First-principles data

compound	symmetry	case	functional	remark	result
CH3C(CH3)NCHCH* → CH3CCH3* + CHCHN* on Si-terminated NiSi2(111)	-	-	RPBE//rev-vdW-DF2	-	activation energy from the adsorbed reactant 0.54 eV
CuAu-ordered Ga0.5Al0.5As	-	point defect Pb_Al, chemically ordered alloy	DFT (r2SCAN)	-	minimum Pb–As interatomic distance in charge state -1 2.78 Å; Δr(Pb) from the lattice site, q = -1 0.49 Å
amorphous oxide of Ga and Zn in the atomic ratio 1:1	-	H atom (neighbours Zn at 1.68 Å (which has 3 O), Zn at 1.75 Å (3 O); nearest O at 2.79 and 2.90 Å) at an O vacancy holding one H (charge +1; as H on metal; the missing O was bonded to 2 Ga and 2 Zn; nearest metals Zn at 1.6 Å, Zn at 1.9 Å, Ga at 3.1 Å, Zn at 3.1 Å and Ga at 3.2 Å)	LAK on r²SCAN geometries	such values missed their lab check, which had only other elements; a learned potential made the glass; includes a lasting rearrangement of the glass	²H quadrupolar coupling constant (C_Q) 0.055 MHz; quadrupolar asymmetry 0.48
monoclinic As2Te3	-	point defect F_i	r²SCAN+rVV10	this charge state isn't settled	minimum F–As interatomic distance in charge state +1 1.86 Å; minimum F–Te interatomic distance in charge state -1 2.54 Å
Br* on Al/Sc-terminated Al3Sc(111)	-	-	rev-vdW-DF2	this method missed its lab check on binding energies	ΔG_ads (harmonic approximation, 200 °C, 10 Pa) -2.58 eV; ΔG_ads (harmonic approximation, 300 °C, 10 Pa) -2.38 eV; ΔG_ads (harmonic approximation, 400 °C, 10 Pa) -2.18 eV
first intermediate in the aqueous cleavage of the Ti-N bond of Ti(OH)3-NHTi(OH)3 (a cluster model of the oxidised surface of a nitride of Ti) by two HF	-	3 further explicit waters, etchant at 1 mol/L, its parts already together, a path on which the metal first binds the new group; at this point: with the bond whole and a new group other than water on the metal	B3LYP-D4/C-PCM	-	Ti-N bond distance (bond to the leaving group) 2.123 Å; Ti–F distance to the incoming group 1.884 Å; entering group–reaction centre–leaving group bond angle 87 deg
pristine (110) facet of W	-	ordered monolayer of the thiol C12H23F3S (R-SH → RS* + ½ H2, R = 12,12,12-trifluorododecyl), grafting density 4.04 molecules/nm², 2 per simulation cell	optB88-vdW on rev-vdW-DF2 geometries	not checked against measurements	ΔE_rxn per molecule (vs uncoated surface + gas, negative if favourable) -3.70 eV
AlBr2Cl_ad → AlBrCl_ad + Br_ad on Al-terminated γ-TiAl (110)	-	-	harmonic transition-state theory on RPBE//rev-vdW-DF2	-	log10(kf/s⁻¹) at 200 °C 11.2; log10(kf/s⁻¹) at 300 °C 11.5; log10(kf/s⁻¹) at 400 °C 11.6; log10 of the reverse reaction rate per site in s⁻¹ at unit coverages and 300 °C 11.1; log10 of the fraction of gas-phase collisions with the surface that lead to reaction at 300 °C 0.0
isolated slab with 8 metal-atom layers built from bulk ferroelectric Pca21 Hf0.5Zr0.5O2 in the (011) orientation	-	polar axis c, Hf and Zr in alternate planes, in-plane lattice relaxed, with areas as cut, with 1 × (OH⁻ added on the positive face and H⁺ added on the negative face) per 37 Å² cell	r²SCAN+rVV10	not checked against measurements	ECoN in cation layer 1 (numbered from the positive face of the polarization) 5.6; ECoN in cation layer 2 (numbered from the positive face of the polarization) 6.5; ECoN in cation layer 3 (numbered from the positive face of the polarization) 6.8; ECoN in cation layer 4 (numbered from the positive face of the polarization) 6.7; ECoN in cation layer 5 (numbered from the positive face of the polarization) 6.7; ECoN in cation layer 6 (numbered from the positive face of the polarization) 6.7
Sc single atom on pristine GaS monolayer, free-standing	-	-	rev-vdW-DF2 on r²SCAN+rVV10 geometries	the same calculation in r2SCAN+rVV10 missed its lab check; a lower state that displaces an atom of the sheet isn't counted	binding energy at the global-minimum site with respect to the free atom, positive if bound 2.68 eV
GaN	-	nearest-neighbor v_N–v_Ga pair, charge -1, spin 1/2, about C1 symmetry, nucleus: Ga with 4 N at 1.95 Å, 3.49 Å from the atom with the most spin	PBEsol on HSE06 geometries	-	CQ(⁶⁹Ga) 1.74 MHz; Voronoi atomic spin population ρ -0.001 electrons
B31 NiSi	-	nearest-neighbor v_Ni–Sn_Ni pair, in the lowest-energy configuration along its migration path	DFT (r2SCAN)	a rival form or path lies close; not checked against measurements	lowest principal value of the force dipole tensor (positive when it dilates the crystal) 7.6 eV; intermediate eigenvalue of the elastic dipole tensor (positive for lattice expansion) 12.1 eV; maximum eigenvalue of the elastic dipole tensor Pij (positive = expansive) 14.9 eV
a-InGaZnO4 at a low density of 4.75 g/cm³	-	O atom (bonded to 1 In, 1 Ga and 1 Zn; 3.08 Å from the defect) at interstitial H (charge -1; as H on metal; nearest metals In at 1.9 Å, In at 1.9 Å, Ga at 3.2 Å, Ga at 3.2 Å and Zn at 3.3 Å)	LAK on r²SCAN geometries	such values missed their lab check; a learned potential made the glass; usually not the lowest form at this charge; includes a lasting rearrangement of the glass	C_Q(¹⁷O) 5.17 MHz
transfer of one H atom from adsorbed cyclo[CCHCHCHCH] to the surface, giving cyclo[CCCHCHCH]*, on the aluminum-terminated (100) facet of RuAl	-	-	RPBE//rev-vdW-DF2	-	activation energy from the adsorbed reactant 1.88 eV
AsGa	F-43m	ordered alloy with aluminum at a site fraction x = 1/4 on the gallium sublattice, neutral Ga3AlAs4 supercell, space group P-43m	RPBE	-	average lattice parameter a referred to the host unit cell 5.795 Å
(11-20) slab in vacuum with 7 cation layers cleaved from bulk wurtzite AlN (space group P6_3mc)	-	bare surfaces	r²SCAN+rVV10	not checked against measurements	average cation Bader charge in cation layer 1 from the surface (averaged over both surfaces) 2.35 e; average cation Bader charge in cation layer 2 from the surface (averaged over both surfaces) 2.42 e; average cation Bader charge in cation layer 3 from the surface (averaged over both surfaces) 2.41 e; average cation Bader charge in cation layer 4 from the surface (averaged over both surfaces) 2.42 e